At the HSE06 level, a substitutional vanadium impurity at the Si site in α-quartz SiO₂ (space group P3₂21, no. 154) (charge -1, spin 1, about C2 symmetry, nucleus: Si with 4 O at 1.58 to 1.63 Å, 3.16 Å from the atom with the most spin, mean of 2 alike, the lower in isotropic coupling's size of 2 such) (remark: the isotropic part lacks core polarization) shows a ²⁹Si Fermi contact term of -5.74 MHz and an axial component b of the ²⁹Si hyperfine tensor (A∥ = a + 2b) of -0.74 MHz.
At the HSE06 level, Se on Si's site in diamond cubic Si (space group Fd-3m) (charge +1, spin 1/2, about Td symmetry, nucleus: Si with 4 Si at 2.35 to 2.36 Å, 3.71 Å from the atom with the most spin, mean of 12 alike) (remark: the isotropic part lacks core polarization) shows a ²⁹Si Fermi contact term of -9.34 MHz and an axial component b of the ²⁹Si hyperfine tensor (A∥ = a + 2b) of -0.56 MHz.
According to PBEsol on HSE06 geometries, a substitutional Mg impurity at the Si site in beta-Si₃N₄ (charge -1, spin 1/2, about Cs symmetry, nucleus: Si with 4 N at 1.72 to 1.74 Å, 1.74 Å from the atom with the most spin, mean of 2 alike) (remark: the isotropic part lacks core polarization) has a ²⁹Si Fermi contact term of 19.8 MHz and an axial component b of the ²⁹Si hyperfine tensor (A∥ = a + 2b) of 0.41 MHz.
At the DD-PBE0 on HSE06 geometries level, a vacancy of C next to a vacancy of Si in 4H-SiC (space group P63mc) (4H polytype, charge +1, spin 3/2, on the hexagonal site of C and the hexagonal site of Si, about C3v symmetry, nucleus: Si with 3 C at 1.86 to 1.87 Å, 3.27 Å from the atom with the most spin, mean of 3 alike) (remark: a state with opposed spins is lower; not HSE06's ground state; the isotropic part lacks core polarization) shows a ²⁹Si Fermi contact term of -1.37 MHz and an axial component b of the ²⁹Si hyperfine tensor (A∥ = a + 2b) of -0.42 MHz.
At the PBEsol on HSE06 geometries level, N on the O site complexed with interstitial H in sinoite (Si₂N₂O) (charge -1, spin 1/2, about Cs symmetry, nucleus: Si with 1 O at 1.63 Å and 3 N at 1.71 to 1.73 Å, 3.02 Å from the atom with the most spin, mean of 2 alike) (remark: this charge is never the stable one; the isotropic part lacks core polarization) shows a ²⁹Si Fermi contact term of -60.2 MHz and an axial component b of the ²⁹Si hyperfine tensor (A∥ = a + 2b) of -2.23 MHz.